First-principles data

| Crystal | Case | Functional | Remark | k_t² [%] |
|---|---|---|---|---|
| Mg/Ta co-substituted wurtzite AlN with cation-site fractions of 16.7% Mg and 8.33% Ta | (0001) epitaxial film, +2% biaxial strain, alloy modeled by one Al$_{36}$Mg$_8$Ta$_4$N$_{48}$ SQS | DFT-PBEsol | the same calculation in r2SCAN+rVV10 missed its lab check | 22.7 |
| Ca/Sn co-substituted wurtzite GaN with cation-site fractions of 16.7% Ca and 16.7% Sn | cell and ions relaxed to zero stress, single Ga$_{32}$Ca$_8$Sn$_8$N$_{48}$ SQS cell | hybrid DFT (HSE06) | not checked against measurements | 3.6 |
| wurtzite GaN with Y on 16.7% of the cation sites | (0001) film at -3% biaxial strain, one quasi-random Ga40Y8N48 cell | DFT (LDA) | not checked against measurements | 1.4 |
| Mg/Hf co-substituted wurtzite AlN with cation-site fractions of 8.33% Mg and 8.33% Hf | (0001) epitaxial film, +1% biaxial strain, alloy modeled by one Al$_{40}$Mg$_4$Hf$_4$N$_{48}$ SQS | DFT (LDA) | the same calculation in r2SCAN+rVV10 missed its lab check | 17.0 |
| wurtzite GaN with Sc on 66.7% of the cation sites | stress-free, one quasi-random Sc32Ga16N48 cell | r²SCAN+rVV10 | not checked against measurements | 34.1 |
| wurtzite-type AlN containing Zr at 6.25% of cation sites and charge-balancing cation vacancies at 2.08% of cation sites | (0001) epitaxial film, +1% biaxial strain, alloy modeled by one Al$_{44}$Zr$_3$N$_{48}$ SQS | r²SCAN+rVV10 | this method missed its lab check | 14.1 |
| Ca/Hf co-substituted wurtzite AlN with cation-site fractions of 16.7% Ca and 16.7% Hf | (0001) epitaxial film, -2% biaxial strain, alloy modeled by one Al$_{32}$Ca$_8$Hf$_8$N$_{48}$ SQS | DFT-PBEsol | the same calculation in r2SCAN+rVV10 missed its lab check | 6.4 |
| wurtzite-phase AlN in which 12.5% of the cations are replaced by magnesium and 12.5% by zirconium, with the substituents filling neighboring basal cation layers one by one | supercell of Al$_{36}$Mg$_6$Zr$_6$N$_{48}$, σ$_{ij}$ = 0 for all components | DFT (LDA) | the same calculation in r2SCAN+rVV10 missed its lab check | 7.0 |
| scandium-doped wurtzite AlN (16.7% of cation sites) | (0001) epitaxial film, 0% biaxial strain, alloy modeled by one Al$_{40}$Sc$_8$N$_{48}$ SQS | r²SCAN+rVV10 | this method missed its lab check | 12.5 |
| boron-doped wurtzite GaN (16.7% of cation sites) | (0001) epitaxial film, +2% biaxial strain, alloy modeled by one Ga$_{40}$B$_8$N$_{48}$ SQS | r²SCAN+rVV10 | not checked against measurements | 2.2 |
| Sr/Ti co-substituted wurtzite GaN with cation-site fractions of 12.5% Sr and 12.5% Ti | cell and ions relaxed to zero stress, single Ga$_{36}$Sr$_6$Ti$_6$N$_{48}$ SQS cell | DFT (LDA) | not checked against measurements | 2.5 |
| wz-AlN with Y on 16.7% of all cation sites, ordered into alternate cation layers along c | supercell of Al$_{40}$Y$_8$N$_{48}$, σ$_{ij}$ = 0 for all components | DFT-PBEsol | the same calculation in r2SCAN+rVV10 missed its lab check | 9.5 |
| zinc-doped wurtzite BeO (4.17% of cation sites) | cell and ions relaxed to zero stress, single Be$_{46}$Zn$_2$O$_{48}$ SQS cell | r²SCAN+rVV10 | not checked against measurements | 0.4 |
| wurtzite GaN with Mg on 12.5% of the cation sites and Si on 12.5% of the cation sites | stress-free, one quasi-random Ga36Mg6Si6N48 cell | hybrid DFT (HSE06) | not checked against measurements | 2.1 |
| Zn/Hf co-substituted wurtzite GaN with cation-site fractions of 16.7% Zn and 16.7% Hf | (0001) epitaxial film, 0% biaxial strain, alloy modeled by one Ga$_{32}$Zn$_8$Hf$_8$N$_{48}$ SQS | r²SCAN+rVV10 | not checked against measurements | 7.4 |
| lanthanum-doped wurtzite AlN (16.7% of cation sites) | (0001) epitaxial film, -1% biaxial strain, alloy modeled by one Al$_{40}$La$_8$N$_{48}$ SQS | DFT (LDA) | the same calculation in r2SCAN+rVV10 missed its lab check | 3.8 |
| Zn/Hf co-substituted wurtzite AlN with cation-site fractions of 8.33% Zn and 8.33% Hf | (0001) epitaxial film, +2% biaxial strain, alloy modeled by one Al$_{40}$Zn$_4$Hf$_4$N$_{48}$ SQS | DFT (LDA) | the same calculation in r2SCAN+rVV10 missed its lab check | 17.6 |
| Zn/Si co-substituted wurtzite GaN with cation-site fractions of 12.5% Zn and 12.5% Si | cell and ions relaxed to zero stress, single Ga$_{36}$Zn$_6$Si$_6$N$_{48}$ SQS cell | DFT-PBEsol | not checked against measurements | 1.3 |
| wurtzite GaN with Zn on 8.33% of the cation sites and Sn on 8.33% of the cation sites | stress-free, one quasi-random Ga40Zn4Sn4N48 cell | hybrid DFT (HSE06) | not checked against measurements | 2.1 |
| wurtzite AlN with Sr on 8.33% of the cation sites and Hf on 8.33% of the cation sites | stress-free, one quasi-random Al40Sr4Hf4N48 cell | r²SCAN+rVV10 | this method missed its lab check | 6.8 |
| wurtzite AlN with B on 16.7% of the cation sites | (0001) film at +3% biaxial strain, one quasi-random Al40B8N48 cell | DFT (LDA) | the same calculation in r2SCAN+rVV10 missed its lab check | 15.9 |
| wurtzite-type AlN containing Hf at 6.25% of cation sites and charge-balancing cation vacancies at 2.08% of cation sites | cell and ions relaxed to zero stress, single Al$_{44}$Hf$_3$N$_{48}$ SQS cell | hybrid DFT (HSE06) | the same calculation in r2SCAN+rVV10 missed its lab check | 9.5 |
| Be/Ti co-substituted wurtzite AlN with cation-site fractions of 25% Be and 25% Ti | cell and ions relaxed to zero stress, single Al$_{24}$Be$_{12}$Ti$_{12}$N$_{48}$ SQS cell | DFT-PBEsol | the same calculation in r2SCAN+rVV10 missed its lab check; linear only in small strains | 21.7 |
| scandium-doped wurtzite AlN (12.5% of cation sites) | cell and ions relaxed to zero stress, single Al$_{42}$Sc$_6$N$_{48}$ SQS cell | DFT-PBEsol | the same calculation in r2SCAN+rVV10 missed its lab check | 11.7 |
| magnesium-doped wurtzite ZnO (75% of cation sites) | cell and ions relaxed to zero stress, single Mg$_{36}$Zn$_{12}$O$_{48}$ SQS cell | r²SCAN+rVV10 | not checked against measurements | 23.7 |
| magnesium-doped wurtzite ZnO (41.7% of cation sites) | cell and ions relaxed to zero stress, single Zn$_{28}$Mg$_{20}$O$_{48}$ SQS cell | DFT (r2SCAN) | not checked against measurements | 13.2 |
| wurtzite ZnO with Ti on 2.08% of the cation sites and compensating vacancies on 2.08% of the cation sites | stress-free, one quasi-random Zn46TiO48 cell | r²SCAN+rVV10 | not checked against measurements | 8.6 |
| gallium-doped wurtzite AlN (16.7% of cation sites) | cell and ions relaxed to zero stress, single Al$_{40}$Ga$_8$N$_{48}$ SQS cell | DFT (r2SCAN) | the same calculation in r2SCAN+rVV10 missed its lab check | 4.9 |
| vacancy-compensated Be-doped wurtzite AlN (Be on 6.25% of cation sites, vacancies on 2.08% of N sites) | cell and ions relaxed to zero stress, single Al$_{45}$Be$_3$N$_{47}$ SQS cell | hybrid DFT (HSE06) | the same calculation in r2SCAN+rVV10 missed its lab check | 7.5 |
| gallium-doped wurtzite Al$_{0.67}$Sc$_{0.33}$N (8.33% of cation sites) | (0001) epitaxial film, +1% biaxial strain, alloy modeled by one Al$_{28}$Sc$_{16}$Ga$_4$N$_{48}$ SQS | r²SCAN+rVV10 | this method missed its lab check | 25.7 |
| hexagonal wurtzite AlN with a cation-site Be fraction of 4.17% and an anion-site O fraction of 4.17% | cell and ions relaxed to zero stress, single Al$_{46}$Be$_2$N$_{46}$O$_2$ SQS cell | r²SCAN+rVV10 | this method missed its lab check | 7.1 |
| lanthanum-doped wurtzite GaN (16.7% of cation sites) | (0001) epitaxial film, +2% biaxial strain, alloy modeled by one Ga$_{40}$La$_8$N$_{48}$ SQS | DFT (r2SCAN) | not checked against measurements | 3.3 |